Calculated properties

Mg at the symmetric Σ9 (114)[1-10] tilt GB in Ir (fcc), substituting for Ir, 0.8 solute atoms per nm²; r2SCAN (remark: a lower structure may exist); shortest Mg-Ir distance: 2.70 Å; Bader charge of the Mg solute: 1.66 e; expansion normal to the boundary, relative to the clean one: 0.00 Å
gaseous Gd(C12H22NO2)3 (C12H22NO2 has SMILES CCC(C=C([O-])C(C)(C)C)=NCCOC), from the crystal with space group P-1, 2 formula units per primitive cell, hypothetical packing copied from the Nd analogue; rev-vdW-DF2; lowest harmonic wavenumber: 22 cm-1
In-Ga-Zn oxide (amorphous, 4:1:1 metal atomic ratio), Zn atom (neighbours O at 1.90, 1.98 and 2.12 Å; H at 1.75 Å; nearest metal In at 3.04 Å; 1.75 Å from the defect) at interstitial H (charge -1; as H on metal; nearest metals Zn at 1.8 Å, In at 1.8 Å, Zn at 3.2 Å, Ga at 3.4 Å and Ga at 3.7 Å); r2SCAN (remark: not checked against measurements; a learned potential made the glass; usually not the lowest form at this charge; includes a lasting rearrangement of the glass; without the cell's charged background, about 0.2 eV higher per unit of positive charge; with the core hole its sign may differ); initial-state Zn 1s binding-energy shift (relative to its element's mean in the defect-free film): 0.25 eV; initial-state Zn 1s binding-energy shift (relative to the same atom without the defect): 0.57 eV
reaction 5 MoH2Cp2(g) + 3 SiCl4(g) + 28/3 H2(g) → Mo5Si3(s) + 50/3 CH3CCH(g) + 12 HCl(g); optB88-vdW//rev-vdW-DF2 (remark: this method missed its lab check, putting depositions too far uphill); electronic reaction energy: 27.36 eV; reaction free energy with each gas at 1 bar (200 °C): 15.92 eV; reaction free energy with each gas at 1 bar (300 °C): 13.49 eV; reaction free energy with each gas at 1 bar (400 °C): 11.08 eV
rutile SnO2 [P42/mnm], Os on Sn's site, charge +1, spin 3/2, about D2h symmetry, nucleus: O with 3 Sn at 2.05 to 2.07 Å, 4.24 Å from the atom with the most spin, mean of 8 alike; PBEsol on HSE06 geometries; isotropic ¹⁷O hyperfine coupling a: -0.85 MHz; axial ¹⁷O hyperfine coupling b (A∥ = a + 2b): -0.33 MHz; quadrupole coupling eQVzz/h of ¹⁷O: 6.53 MHz; net spin on the atom (in its Voronoi cell): 0.005 electrons
gas-phase oxidative-addition reaction [Ir(acac)(CO)2] + HBr → [IrH(acac)Br(CO)2], acac: acetylacetonate; transition-state theory with Eckart tunneling on PW6B95-D3(BJ)//ωB97X-D3(BJ) (remark: the same calculation in ωB97M-V missed its lab check on rates; may be far slower at low pressure); log10 of the rate constant in cm³ molecule⁻¹ s⁻¹ (100 °C, high-pressure limit): -20.9; log10 of the rate constant in cm³ molecule⁻¹ s⁻¹ (200 °C, high-pressure limit): -19.3; log10 of the rate constant in cm³ molecule⁻¹ s⁻¹ (300 °C, high-pressure limit): -18.2; log10 of the rate constant in cm³ molecule⁻¹ s⁻¹ (400 °C, high-pressure limit): -17.5
amorphous gallium zinc oxide with an atomic Ga:Zn ratio of 2:1, O atom (bonded to 2 Ga and 1 Zn; 2.94 Å from the defect) at an O vacancy (charge 0; the missing O was bonded to 2 Ga and 1 Zn; nearest metals Ga at 1.2 Å, Ga at 1.5 Å, Zn at 2.7 Å, Ga at 3.5 Å and Zn at 3.6 Å); LAK on r²SCAN geometries (remark: such values missed their lab check; a learned potential made the glass; includes a lasting rearrangement of the glass); quadrupole coupling C_Q of ¹⁷O: 4.96 MHz
the reaction (CH3)2NNH2* → CH3N(CH2)NH2* + H* on Mo(110) precovered with 4.5 N(CH3)2 per nm², 1.12 nm² cell; r²SCAN+rVV10//rev-vdW-DF2 (remark: the same calculation in rev-vdW-DF2 missed its lab check on clean surfaces' barriers; the barrier may be too high, as the path starts above the reactants' lowest state; the layer rearranges into a higher form than its reference, and a lower one may exist); energy of the transition state relative to the gas-phase reactant: 0.26 eV; energy of the transition state less that on the clean surface, both relative to the gas: 1.71 eV
In-Ga-Zn oxide (amorphous, 2:3:1 metal atomic ratio), O atom (bonded to 2 Ga and 2 Zn; 3.09 Å from the defect) at interstitial H (charge +1; as a hydroxyl; nearest metals In at 2.5 Å, In at 2.6 Å, In at 2.8 Å, In at 2.9 Å and Ga at 3.1 Å); HSE06 on r²SCAN geometries (remark: such values missed their lab check; a learned potential made the glass); quadrupole coupling C_Q of ¹⁷O: 3.81 MHz
Ga2O3 in the amorphous state, O atom (of a hydroxyl; neighbours Ga at 1.87 Å (which has 4 O), Ga at 2.22 Å (5 O); H at 0.969 Å; 0.97 Å from the defect) at interstitial H (charge +1; as a hydroxyl; nearest metals Ga at 2.4 Å, Ga at 2.7 Å, Ga at 3.1 Å, Ga at 3.3 Å and Ga at 3.3 Å); r²SCAN ΔSCF (remark: a learned potential made the glass; without the cell's charged background, about 0.2 eV higher per unit of positive charge); core-level O 1s binding-energy shift (relative to its element's mean in the defect-free film): 1.49 eV
sapphire (Al2O3), Re on the Al site, net spin 1 μB at charge -1 and 0 μB at charge -2; HSE06 (remark: such values missed their lab check); emission width at 0 K (hole capture at charge -2): 0.68 eV
interfacial Mg in the Ir(111)/Si3N4(0001) coincidence interface (beta polymorph of Si3N4), one solute atom per 1.60 nm², matched at 25:3 surface cells, rotated by 30°, Si3N4 strained by 3.2% and 3.2%; RPBE (remark: the same calculation in r2SCAN missed its lab check; an idealized interface, with no sites tried inside the Si3N4; the fracture surfaces are metastable); Rice-Wang change in the work of separation per solute atom (negative if embrittling) (solute on the Ir fracture surface): 0.56 eV